[HSE] LiCuZnTe2 (space group P3m1): average volume per atom = 23.3 Å3/atom
[HSE] S18Sc17Se18Sn (space group P1, no. 1): computed bandgap = 1.14 eV
[r²SCAN+rVV10] As2Ba2FIn (space group P42/mcm, no. 132): magnetization M = 0.00 Bohr magnetons per atom
[r²SCAN+rVV10] Mg6NbSb2N9 (space group C2/m): ρ_calc = 5.32 g/cm^3, E_hull (compound itself excluded from the hull) = 22 meV atom⁻¹, atomisation energy per atom = 4.50 eV atom⁻¹
[r²SCAN] Co3NiAs8 (space group Cm), interstitial H (remark: in a cell of 12 atoms): single-atom hydrogen binding energy in the host = -0.69 eV, volume change on inserting one H atom = 5.5 Å^3
[r²SCAN] Ni4O16VW3 (space group P2, no. 3): E_hull (compound itself excluded from the hull) = 31 meV atom⁻¹
[r²SCAN] NbS26Ti6V7 (space group P-3, no. 147): average volume per atom = 19.1 Å3/atom
[PBEsol, at the ground state's structure] Y2O2(SO4) (space group C2/c): estimated depth of the Ce³⁺ 5d level below the conduction band edge = 0.64 eV
[r²SCAN] ErLa3O6(11-23) (space group R-3, no. 148): surface energy per unit area = 1.05 J m-2
[r²SCAN] Mg2O4Pd (space group P4122, no. 91): average volume per atom = 10.8 Å3/atom
[r²SCAN] Fe5Ge2Ti3 (space group R-3m, no. 166): ρ_calc = 7.88 g/cm^3, E_hull (compound itself excluded from the hull) = 107 meV atom⁻¹, atomisation energy per atom = 4.79 eV atom⁻¹
[r²SCAN] As2ClO10Pr5 (space group C2/m, no. 12): ρ_calc = 5.90 g/cm^3, E_hull (compound itself excluded from the hull) = -15 meV atom⁻¹
[HSE] AgCu3O4 (space group P2/m, no. 10): computed direct band gap = 1.62 eV, ρ_calc = 6.42 g/cm^3, E_hull (compound itself excluded from the hull) = 48 meV atom⁻¹
[r²SCAN] Co4InNb (space group F-43m, no. 216): ρ_calc = 9.23 g/cm^3, atomisation energy per atom = 4.63 eV atom⁻¹, electronic density of states at the Fermi level N(EF) = 0.955 per eV per atom
[r²SCAN] WFeGe (space group F-43m): ρ_calc = 11.88 g/cm^3, E_hull (compound itself excluded from the hull) = 75 meV atom⁻¹, atomisation energy per atom = 5.46 eV atom⁻¹
[HSE06 with spin-orbit coupling where it matters, at 300 K] As2GeMg (space group I-42d, no. 122): density of states effective mass of holes calculated with the HSE06 hybrid functional = 0.32 m₀